Calculated properties

zinc-blende GeSi in F-43m, point defect Mn_Si, an ordered alloy, charge 0, spin 3/2, about C3v symmetry, nucleus: Ge with 3 Si at 2.37 to 2.40 Å and 1 Mn at 2.51 Å, 2.51 Å from the atom with the most spin, mean of 3 alike by DD-PBE0 on HSE06 geometries (remark: may be spin-contaminated; sensitive to the k-mesh) → spin density integrated over the atom's Voronoi cell -0.142 electrons
AlInP2 in P-4m2, point defect Pb_Al by DFT-r2SCAN → unpaired-electron count n_unp at a net charge of +1 0.0, unpaired-electron count n_unp at a net charge of 0 1, unpaired-electron count n_unp at a net charge of -1 0.0, local magnetic moment on the Pb atom in charge state 0, within its PAW sphere 0.10 Bohr magnetons
AlN(10-10) terminated by Al–NH2 and N–H groups (one per surface Al and N, respectively), reaction N-AlH2(NMe3)* + NH3 → N-AlH(NH2)(NMe3)* + H2 (co-reactant's ligand exchange; following N-H* + AlH3(NMe3) → N-AlH2(NMe3)* + H2; the grafted Al is bonded to one N and two NH2 of the surface), simulation box cross-sectional area: 0.93 nm2 by RPBE//r2SCAN+rVV10 (remark: not checked against measurements) → E_ads before reaction (negative = bound) 0.10 eV, pre-desorption reaction energy E_rxn (vs. separated reactants) -0.45 eV
amorphous In-Ga-O with In:Ga = 1:1, O atom (bonded to 2 In and 1 Ga; 3.08 Å from the defect) at an O vacancy holding two H (charge 0; as two H on metals; the missing O was bonded to 2 In and 2 Ga; nearest metals Ga at 2.2 Å, Ga at 2.2 Å, In at 2.3 Å, In at 2.8 Å and In at 3.4 Å) by HSE06 on r2SCAN geometries (remark: such values missed their lab check; a learned potential made the glass) → electric quadrupole coupling constant C_Q of the O-17 nucleus 6.13 MHz
hafnium zirconate in Pc, point defect La_Zr, spin magnetic moments of 3 and 2 μB in charge states +2 and +1, respectively by HISS (remark: the same atoms are lower as another defect; the spin is unsure; the host also self-traps holes; such values missed their lab check) → vertical valence-band-to-defect transition energy, initial charge +2 2.45 eV
non-crystalline In–Ga–Zn oxide with [In]:[Ga]:[Zn] = 2:3:1, In atom (with a share of the trapped electrons; neighbours O at 2.14, 2.15 and 2.17 Å; nearest metal Ga at 2.69 Å; 1.69 Å from the defect) at an O vacancy (charge 0; the missing O was bonded to 1 In and 2 Ga; nearest metals Ga at 1.6 Å, In at 1.7 Å, Ga at 2.8 Å, Ga at 3.2 Å and Ga at 3.6 Å) by HSE06 on r2SCAN geometries (remark: such values missed their lab check, which had only other elements; a learned potential made the glass; includes a lasting rearrangement of the glass) → ¹¹⁵In quadrupolar coupling constant C_Q -357 MHz, electric field gradient asymmetry parameter 0.21
reaction Ru(C2H5)Cp(CO)2* → Ru(cyclo[CCHCHCHCH])(C2H5)(CO)2* + H* on Ru(0001) precovered with 7.5 NH per nm², slab area 1.59 × 10⁻¹⁴ cm² per cell by harmonic transition-state theory on rev-vdW-DF2 (remark: this method missed its lab check on clean surfaces' barriers; the layer has a lower arrangement that the search missed; may be too fast, as any rise to the separated fragments isn't counted) → log10 kf(200 °C) in s⁻¹ 8.2, log10 kf(300 °C) in s⁻¹ 8.9, log10 kf(400 °C) in s⁻¹ 9.4, common logarithm of the reaction probability per surface collision from the gas phase at 300 °C, layer blocking not included 0.0
sphalerite-structure AlN:(Ga,La) with 12.5 at.% Ga and 12.5 at.% La relative to all cations, σ = 0, single SQS configuration, Al36Ga6La6N48 by HSE06 on r2SCAN+rVV10 geometries (remark: this method missed its lab check) → calculated band gap (counting any defect levels) 3.6 eV
ruthenium monosilicide in Pm-3m, point defect Ti_i by PBEsol on r2SCAN geometries (remark: not checked against measurements; it pushes an atom of Si off its site) → solution energy of Ti relative to bulk Ti 5.67 eV
sphalerite-structure GaN:(Mg,Sn) with 8.33 at.% Mg and 8.33 at.% Sn relative to all cations, σ = 0, single SQS configuration, Ga40Mg4Sn4N48 by r2SCAN+rVV10 (remark: not checked against measurements) → ΔE relative to wurtzite 5.6 meV per formula unit
a single Ru adatom on two layers of pseudomorphic Cu on W(110) by r2SCAN+rVV10 (remark: a lower site may have been missed; the adatom is metastable, as it's lower once it enters or rearranges the surface; the adatom is partly embedded, or the surface buckles under it; functionals disagree on its spin; the added element's arrangement is assumed) → distance to the closest Cu atom at the energetically most favorable site 2.45 Å, vertical adatom height in the most favourable adsorption site, referenced to the clean surface's outermost atom 0.13 Å, QTAIM (Bader) charge at the minimum-energy site -0.16 e, magnitude of the Hirshfeld atomic spin population N↑ − N↓ of the adatom at the minimum-energy site 1.28 Bohr magnetons
monoclinic zirconium(IV) oxide in P21/c, Ge_Zr–C_O complex, charge -2, at a 4-fold site of O, C1 symmetry, atom: the defect's C, with 1 Ge, 3 Zr and 2 O as neighbours by DFT-r2SCAN → ωE (stiffest axis, all other atoms clamped) 764 cm⁻¹, Einstein-oscillator wavenumber ν̃_E for one atom vibrating along its second-stiffest axis in an otherwise rigid lattice 571 cm⁻¹, ν̃_E (softest axis, all other atoms fixed) 499 cm⁻¹
BAs (F-43m) with Be on 3.12% of the B sites (1.1×10²¹ cm⁻³), periodic array of neutral dopants, at the undoped r2SCAN lattice, no spin-orbit coupling by HSE06 on r2SCAN geometries (remark: not checked against measurements) → VBM shift upon doping, with host-core alignment 0.165 eV, spectral weight retained by the valence band edge 96 %, Be character at the top of the valence band 2.3 %, ΔEC on doping (host-core aligned) 0.077 eV, conduction-band-edge spectral weight after doping 98 %, Be-projected weight of the conduction-band edge 0.8 %
hydroxylated β-Ga2O3(010) at a terminal OH coverage of 5.8 nm⁻² and a bridging OH coverage of 5.8 nm⁻², surface Ga atom (bonded to 4 O, and to F of the adsorbate; 1.9 Å below the adsorbate-free surface's top heavy atom) beside reacted HF (split into F (on Ga) and H2O (with OH from the slab, with no bond to the surface)), areal coverage of 0.73 per square nanometer by r2SCAN on r2SCAN+rVV10 geometries (remark: other products may be lower) → Bader charge on Ga in the ground state 1.99 e, net Bader charge of the core-ionized gallium atom, core-hole charge included 2.39 e
distorted, bare (100) slab of cubic TaN, O atom (bonded to C; one of 2 alike) of intact adsorbed W(CO)6, areal coverage of 0.65 per square nanometer by RPBE ΔSCF on r2SCAN+rVV10 geometries (remark: its lab check passed, but had no case like this; the thin slab distorts; the surface is metastable, as it has a lower form; a lower magnetic state wasn't used; the slab is probably too thin, so it may be 0.4 eV off; a charge-transfer final state, so the main line may lie higher) → O 1s BE (vs. EF, one-point calibration to experiment) 532.79 eV
gas-phase dissociative ionization e⁻ + MgCpCl → MgCl + Cp⁺ + 2 e⁻ by r2SCAN-D4//ωB97X-D3(BJ) (remark: not checked against measurements) → thermochemical onset at 0 K 11.64 eV